Calculated properties

* FeCu3 (space group P4/mmm): DFT (r2SCAN) (remark: metallic, and in good metals electrons carry most of the heat) ratio of bulk modulus to shear modulus 2.53, longitudinal speed of sound 5.29 km s⁻¹, transverse sound velocity 2.69 km s⁻¹, mean sound speed 3.02 km s⁻¹, θ_D 396 K, glass limit of κ_lat 1.2 W/(m·K)
* CoRuSb6 (space group C2/m): DFT (r2SCAN) Fermi-level density of states g(E_F) in the presence of SOC 0.58 per eV per atom
* Cs3P6N11 (space group P4_132): DFT (r2SCAN) non-SOC r2SCAN band gap 4.69 eV
* Li2PbO3 (space group C2/c): DFT (r2SCAN) non-SOC r2SCAN band gap 2.13 eV